Relaxed structures from a DFT study of HfHCp(NH) adsorbed on Hf/N-terminated HfN(100)

They can include metastable forms and reference structures, such as a clean host or a free molecule. Learned potentials proposed many of the starting structures, and made any amorphous part.

A slab (C5H7Hf41N41), relaxed in rev-vdW-DF2 with the first 40 atoms held:
94
Lattice="10.1277 0 0 0 10.1277 0 0 0 25" pbc="T T F"
N 0.01 0 6
Hf 5.074 0 6
N 3.048 1.013 6
Hf 8.112 1.013 6
Hf 1.023 2.026 6
N 6.087 2.026 6
Hf 4.061 3.038 6
N 9.125 3.038 6
N 2.035 4.051 6
Hf 7.099 4.051 6
Hf 0.01 5.064 6
N 5.074 5.064 6
Hf 3.048 6.077 6
N 8.112 6.077 6
N 1.023 7.089 6
Hf 6.087 7.089 6
N 4.061 8.102 6
Hf 9.125 8.102 6
Hf 2.035 9.115 6
N 7.099 9.115 6
Hf 0.01 0 8.265
N 5.074 0 8.265
Hf 3.048 1.013 8.265
N 8.112 1.013 8.265
N 1.023 2.026 8.265
Hf 6.087 2.026 8.265
N 4.061 3.038 8.265
Hf 9.125 3.038 8.265
Hf 2.035 4.051 8.265
N 7.099 4.051 8.265
N 0.01 5.064 8.265
Hf 5.074 5.064 8.265
N 3.048 6.077 8.265
Hf 8.112 6.077 8.265
Hf 1.023 7.089 8.265
N 6.087 7.089 8.265
Hf 4.061 8.102 8.265
N 9.125 8.102 8.265
N 2.035 9.115 8.265
Hf 7.099 9.115 8.265
Hf 5.07 0.014 10.523
Hf 8.106 1.014 10.515
Hf 1.044 2.032 10.525
Hf 7.074 4.049 10.515
Hf 0.021 5.053 10.515
Hf 3.062 6.044 10.521
Hf 6.075 7.063 10.522
Hf 9.127 8.1 10.515
Hf 2.045 9.122 10.534
N 0.011 0.002 10.551
N 3.056 1.022 10.563
N 6.081 2.03 10.581
N 9.122 3.037 10.563
Hf 4.07 3.051 10.63
N 2.038 4.047 10.552
N 5.078 5.067 10.569
N 8.113 6.071 10.556
N 1.031 7.086 10.56
N 4.062 8.094 10.556
N 7.096 9.107 10.558
Hf 9.127 3.029 12.702
Hf 8.133 6.075 12.698
Hf 1.018 7.1 12.703
Hf 4.065 8.097 12.697
Hf 7.11 9.096 12.704
Hf 10.125 10.121 12.701
Hf 3.029 0.949 12.759
N 1.006 2.001 12.812
Hf 6.137 1.986 12.783
N 4.058 3.054 12.846
N 7.137 4.049 12.77
Hf 1.983 4.061 12.798
N 0.004 5.064 12.841
N 3.042 6.092 12.775
N 6.103 7.101 12.834
N 9.126 8.097 12.849
N 5.083 10.099 12.816
N 8.122 1.004 12.859
Hf 5.113 5.106 12.944
N 2.033 9.091 12.856
H 2.295 3.828 14.78
Hf 4.063 3.088 15.028
N 5.036 4.824 15.068
H 2.814 0.018 15.188
H 5.458 0.291 15.723
H 5.464 5.457 15.745
C 3.273 0.811 15.791
C 4.666 0.922 16.114
C 2.563 1.751 16.593
H 1.489 1.918 16.573
C 4.796 1.932 17.109
C 3.498 2.44 17.402
H 5.729 2.259 17.563
H 3.265 3.232 18.11

A slab (C5H7Hf41N41), relaxed in rev-vdW-DF2 with the first 40 atoms held:
94
Lattice="10.1277 0 0 0 10.1277 0 0 0 25" pbc="T T F"
N 0.01 0 6
Hf 5.074 0 6
N 3.048 1.013 6
Hf 8.112 1.013 6
Hf 1.023 2.026 6
N 6.087 2.026 6
Hf 4.061 3.038 6
N 9.125 3.038 6
N 2.035 4.051 6
Hf 7.099 4.051 6
Hf 0.01 5.064 6
N 5.074 5.064 6
Hf 3.048 6.077 6
N 8.112 6.077 6
N 1.023 7.089 6
Hf 6.087 7.089 6
N 4.061 8.102 6
Hf 9.125 8.102 6
Hf 2.035 9.115 6
N 7.099 9.115 6
Hf 0.01 0 8.265
N 5.074 0 8.265
Hf 3.048 1.013 8.265
N 8.112 1.013 8.265
N 1.023 2.026 8.265
Hf 6.087 2.026 8.265
N 4.061 3.038 8.265
Hf 9.125 3.038 8.265
Hf 2.035 4.051 8.265
N 7.099 4.051 8.265
N 0.01 5.064 8.265
Hf 5.074 5.064 8.265
N 3.048 6.077 8.265
Hf 8.112 6.077 8.265
Hf 1.023 7.089 8.265
N 6.087 7.089 8.265
Hf 4.061 8.102 8.265
N 9.125 8.102 8.265
N 2.035 9.115 8.265
Hf 7.099 9.115 8.265
Hf 5.067 0.022 10.525
Hf 8.105 1.022 10.534
Hf 1.055 2.039 10.521
Hf 7.086 4.047 10.523
Hf 0.036 5.052 10.522
Hf 3.05 6.051 10.514
Hf 6.085 7.083 10.515
Hf 9.127 8.104 10.515
Hf 2.047 9.126 10.515
N 0.014 0.008 10.56
N 3.052 1.016 10.553
N 6.078 2.033 10.562
Hf 4.048 3.047 10.63
N 9.134 3.04 10.556
N 2.032 4.056 10.569
N 5.069 5.058 10.581
N 8.121 6.073 10.558
N 1.028 7.091 10.557
N 4.063 8.099 10.562
N 7.098 9.116 10.551
Hf 9.131 3.043 12.697
Hf 8.132 6.088 12.703
Hf 1.024 7.11 12.698
Hf 4.07 8.105 12.702
Hf 7.106 9.103 12.701
Hf -0.001 10.123 12.703
Hf 3.04 0.961 12.799
N 1.007 2.02 12.775
Hf 6.151 2.007 12.759
N 4.046 3.036 12.846
N 7.128 4.061 12.816
Hf 5.114 5.115 12.782
N 10.126 5.08 12.834
N 3.051 6.115 12.77
N 9.131 8.104 12.849
N 2.036 9.109 12.841
N 5.099 10.112 12.812
N 8.137 1.01 12.856
Hf 1.994 4.091 12.944
N 6.096 7.1 12.859
H 3.277 1.273 14.781
Hf 4.012 3.044 15.027
N 2.275 4.014 15.067
H 7.088 1.81 15.187
H 1.642 4.444 15.744
H 6.805 4.457 15.705
C 6.294 2.271 15.788
C 6.178 3.665 16.102
H 5.199 0.486 16.586
C 5.36 1.562 16.598
C 5.171 3.797 17.1
C 4.67 2.498 17.404
H 4.84 4.731 17.548
H 3.882 2.266 18.117

A slab (C5H7Hf41N41), relaxed in rev-vdW-DF2 with the first 40 atoms held:
94
Lattice="10.1277 0 0 0 10.1277 0 0 0 25" pbc="T T F"
N 0.01 0 6
Hf 5.074 0 6
N 3.048 1.013 6
Hf 8.112 1.013 6
Hf 1.023 2.026 6
N 6.087 2.026 6
Hf 4.061 3.038 6
N 9.125 3.038 6
N 2.035 4.051 6
Hf 7.099 4.051 6
Hf 0.01 5.064 6
N 5.074 5.064 6
Hf 3.048 6.077 6
N 8.112 6.077 6
N 1.023 7.089 6
Hf 6.087 7.089 6
N 4.061 8.102 6
Hf 9.125 8.102 6
Hf 2.035 9.115 6
N 7.099 9.115 6
Hf 0.01 0 8.265
N 5.074 0 8.265
Hf 3.048 1.013 8.265
N 8.112 1.013 8.265
N 1.023 2.026 8.265
Hf 6.087 2.026 8.265
N 4.061 3.038 8.265
Hf 9.125 3.038 8.265
Hf 2.035 4.051 8.265
N 7.099 4.051 8.265
N 0.01 5.064 8.265
Hf 5.074 5.064 8.265
N 3.048 6.077 8.265
Hf 8.112 6.077 8.265
Hf 1.023 7.089 8.265
N 6.087 7.089 8.265
Hf 4.061 8.102 8.265
N 9.125 8.102 8.265
N 2.035 9.115 8.265
Hf 7.099 9.115 8.265
Hf 5.069 0.014 10.523
Hf 8.105 1.014 10.515
Hf 1.044 2.032 10.525
Hf 7.073 4.049 10.515
Hf 0.021 5.053 10.515
Hf 3.062 6.044 10.521
Hf 6.074 7.063 10.522
Hf 9.127 8.1 10.515
Hf 2.044 9.122 10.534
N 0.011 0.002 10.551
N 3.056 1.022 10.562
N 6.08 2.03 10.581
N 9.122 3.037 10.563
Hf 4.07 3.051 10.63
N 2.038 4.047 10.553
N 5.078 5.067 10.569
N 8.113 6.071 10.556
N 1.031 7.086 10.56
N 4.062 8.093 10.556
N 7.095 9.107 10.558
Hf 9.127 3.029 12.702
Hf 8.132 6.075 12.698
Hf 1.017 7.1 12.703
Hf 4.065 8.097 12.697
Hf 7.11 9.096 12.703
Hf 10.124 10.121 12.7
Hf 3.028 0.95 12.76
N 1.006 2.001 12.812
Hf 6.137 1.986 12.782
N 4.058 3.054 12.846
N 7.137 4.049 12.77
Hf 1.983 4.06 12.798
N 0.004 5.064 12.841
N 3.042 6.092 12.775
N 6.102 7.101 12.834
N 9.125 8.097 12.849
N 5.082 10.099 12.816
N 8.122 1.004 12.859
Hf 5.113 5.105 12.945
N 2.032 9.091 12.856
H 2.296 3.828 14.78
Hf 4.063 3.086 15.027
N 5.037 4.822 15.068
H 2.772 0.032 15.184
H 5.427 0.263 15.69
H 5.463 5.456 15.745
C 3.251 0.816 15.784
C 4.648 0.904 16.094
C 2.563 1.762 16.6
H 1.491 1.944 16.593
C 4.803 1.905 17.094
C 3.516 2.43 17.405
H 5.746 2.216 17.539
H 3.303 3.22 18.12

A slab (C5H7Hf41N41), relaxed in rev-vdW-DF2 with the first 40 atoms held:
94
Lattice="10.1277 0 0 0 10.1277 0 0 0 25" pbc="T T F"
N 0.01 0 6
Hf 5.074 0 6
N 3.048 1.013 6
Hf 8.112 1.013 6
Hf 1.023 2.026 6
N 6.087 2.026 6
Hf 4.061 3.038 6
N 9.125 3.038 6
N 2.035 4.051 6
Hf 7.099 4.051 6
Hf 0.01 5.064 6
N 5.074 5.064 6
Hf 3.048 6.077 6
N 8.112 6.077 6
N 1.023 7.089 6
Hf 6.087 7.089 6
N 4.061 8.102 6
Hf 9.125 8.102 6
Hf 2.035 9.115 6
N 7.099 9.115 6
Hf 0.01 0 8.265
N 5.074 0 8.265
Hf 3.048 1.013 8.265
N 8.112 1.013 8.265
N 1.023 2.026 8.265
Hf 6.087 2.026 8.265
N 4.061 3.038 8.265
Hf 9.125 3.038 8.265
Hf 2.035 4.051 8.265
N 7.099 4.051 8.265
N 0.01 5.064 8.265
Hf 5.074 5.064 8.265
N 3.048 6.077 8.265
Hf 8.112 6.077 8.265
Hf 1.023 7.089 8.265
N 6.087 7.089 8.265
Hf 4.061 8.102 8.265
N 9.125 8.102 8.265
N 2.035 9.115 8.265
Hf 7.099 9.115 8.265
Hf 5.082 0.007 10.534
Hf 8.107 1.027 10.524
Hf 1.015 2.027 10.515
Hf 4.082 3.045 10.525
Hf 10.111 5.062 10.515
Hf 3.058 6.065 10.515
Hf 6.1 7.057 10.521
Hf 9.113 8.076 10.522
Hf 2.037 9.113 10.515
N 3.048 1.014 10.551
N 6.094 2.034 10.562
N 9.118 3.042 10.582
N 2.032 4.049 10.563
Hf 7.107 4.063 10.63
N 5.076 5.06 10.552
N 8.116 6.08 10.57
N 1.023 7.083 10.556
N 4.068 8.099 10.559
N 7.1 9.106 10.556
N 0.005 10.119 10.558
Hf 3.034 1.006 12.7
Hf 2.037 4.042 12.702
Hf 1.042 7.088 12.698
Hf 4.055 8.113 12.703
Hf 7.103 9.109 12.697
Hf 0.02 10.108 12.704
N 8.12 0.984 12.816
Hf 6.066 1.962 12.761
N 4.043 3.014 12.812
Hf 9.174 2.998 12.783
N 7.095 4.067 12.846
N 0.046 5.061 12.77
Hf 5.02 5.074 12.796
N 3.041 6.077 12.841
N 6.08 7.105 12.775
N 9.14 8.113 12.835
N 2.035 9.109 12.849
N 1.031 2.016 12.859
Hf 8.151 6.118 12.945
N 5.07 10.103 12.854
H 5.332 4.847 14.777
Hf 7.094 4.1 15.027
H 5.828 1.022 15.146
N 8.071 5.833 15.07
H 8.465 1.289 15.723
H 8.497 6.471 15.743
C 6.28 1.815 15.755
C 7.667 1.92 16.105
H 4.485 2.92 16.514
C 5.558 2.75 16.553
C 7.782 2.921 17.111
C 6.479 3.43 17.384
H 8.706 3.242 17.585
H 6.235 4.217 18.094
